compound, symmetry, method, result
AgReO4, I41/a, r²SCAN, Ag-projected ⟨ωph⟩ 74 cm-1; Re-projected ⟨ωph⟩ 189 cm-1; O-projected ⟨ωph⟩ 454 cm-1
RhY₂SbO₇, Imma, r²SCAN, Y-projected ⟨ωph⟩ 174 cm-1; Rh-projected ⟨ωph⟩ 251 cm-1; Sb-projected ⟨ωph⟩ 249 cm-1; O-projected ⟨ωph⟩ 458 cm-1